Simulation summary

| Compound | Space group | Theory | Result |
|---|---|---|---|
| ZnAl4S7 | #31 | HSE06 hybrid DFT | calculated lowest direct bandgap 4.30 eV; calculated band gap with SOC 4.19 eV |
| YAuSnTe3 | #63 | HSE06 hybrid DFT | calculated lowest direct bandgap 1.18 eV; calculated band gap with SOC 0.16 eV; calculated minimum direct band gap with spin-orbit coupling 1.08 eV |
| CuNi2Br6 | P-1 | HSE06 hybrid DFT | calculated lowest direct bandgap 1.93 eV |
| C16H10O2S | #2 | HSE06 hybrid DFT | calculated lowest direct bandgap 2.35 eV; calculated band gap with SOC 2.34 eV |
| K3Cu(CN)4 | R3c | HSE06 hybrid DFT | calculated lowest direct bandgap 5.62 eV; calculated band gap with SOC 5.56 eV |
| RbPuSiS4 | P-1 | HSE06 hybrid DFT | calculated lowest direct bandgap 2.89 eV |
| Lu2GeO5 | #14 | GW (G0W0@r²SCAN) | calculated lowest direct bandgap 6.27 eV; Z_VBM 0.78; quasiparticle residue at the bottom of the conduction band 0.84; calculated band gap with SOC 6.11 eV; calculated minimum direct band gap with spin-orbit coupling 6.11 eV |
| BiCoF5 | #15 | HSE06 hybrid DFT | calculated lowest direct bandgap 4.78 eV; calculated band gap with SOC 4.10 eV |
| TlBi3O4Br2 | Amm2 | HSE06 hybrid DFT | calculated lowest direct bandgap 2.91 eV; calculated band gap with SOC 2.03 eV; calculated minimum direct band gap with spin-orbit coupling 2.60 eV |
| SrFePuO6 | #163 | HSE06 hybrid DFT | calculated lowest direct bandgap 2.79 eV |
| Rb2GeO3 | #14 | HSE06 hybrid DFT | calculated lowest direct bandgap 4.81 eV; calculated band gap with SOC 4.80 eV |
| TcC3O3Cl | #217 | HSE06 hybrid DFT | calculated lowest direct bandgap 4.24 eV; calculated band gap with SOC 4.20 eV |
| KCoTiSe3 | P21/m | r2SCAN meta-GGA | calculated lowest direct bandgap 0.49 eV |
| CdIn4P4Se | R3m | HSE06 hybrid DFT | calculated lowest direct bandgap 1.25 eV; calculated band gap with SOC 1.21 eV |
| La2GeB2O8 | Pbcn | r2SCAN meta-GGA | calculated lowest direct bandgap 5.31 eV |
| C6H8N2O4 | #14 | r²SCAN+rVV10 | calculated lowest direct bandgap 3.42 eV |